First-principles data

With HSE06, we obtain for a neutral vacancy on the silicon sublattice in Mg3RhAl3Si2 in P31m (54-atom cell, from the pure elements) (remark: doubtful: it includes the strain energy of another functional's geometry) an energy of formation of 0.7 eV.

With HSE06, we obtain for a neutral Li vacancy (4-fold site) in Li2S in Pnma (48-atom cell, Li-rich) (remark: doubtful: it includes the strain energy of another functional's geometry) an energy of formation of 3.8 eV.

With PBEsol, we obtain for a neutral vacancy on the nitrogen sublattice (next to 2 Ta) in LaTa2N4 in Cmcm (42-atom cell, from the pure elements) an energy of formation of 2.7 eV.

Calculations on a neutral vacancy on the gallium sublattice in Sc2PdGa3 in P6_3/mmc (36-atom cell, from the pure elements) with PET-OMAD-S (machine-learned potential) yield an energy of formation of 1.6 eV.

Calculations on a neutral Ca vacancy (8-fold site) in Ca2PtGe2 in C2/m (30-atom cell, from the pure elements) with HSE06 (remark: doubtful: it includes the strain energy of another functional's geometry) yield an energy of formation of 3.1 eV.

With PBEsol, we obtain for a neutral vacancy on the lanthanum sublattice (next to 3 Pt and 4 Zn) in La4Pt3Zn in Pmm2 (32-atom cell, from the pure elements) an energy of formation of 2.5 eV.

Calculations on a neutral Mg vacancy in MgYScAl in F-43m (32-atom cell, from the pure elements) with HSE06 (remark: doubtful: it includes the strain energy of another functional's geometry) yield an energy of formation of 0.8 eV.

Calculations on a neutral vacancy on the indium sublattice (site 4 of 5) in In5GaP3As3 in Pm (24-atom cell, from the pure elements) with SOGGA (remark: doubtful) yield an energy of formation of 3.7 eV.

Calculations on a neutral hydrogen interstitial in Y6ScGaN8 in R-3m (48-atom cell, from the pure elements) with optPBE-vdW (remark: doubtful: it includes the strain energy of another functional's geometry) yield an energy of formation of 0.5 eV.

With PBEsol, we obtain for a neutral zirconium-on-molybdenum antisite defect (6-fold site) in ZrMoN2 in P31m (36-atom cell, from the pure elements) an energy of formation of -2.4 eV.

Calculations on a neutral germanium-on-aluminum antisite defect in BaAlGe in P-6m2 (24-atom cell, from the pure elements) with r2SCAN (remark: doubtful: it includes the strain energy of another functional's geometry) yield an energy of formation of 0.1 eV.

With HSE06, we obtain for the neutral lanthanum self-interstitial in LaPd7 in Fm-3m (32-atom cell, Pd-rich) (remark: doubtful: it includes the strain energy of another functional's geometry) an energy of formation of 5.9 eV.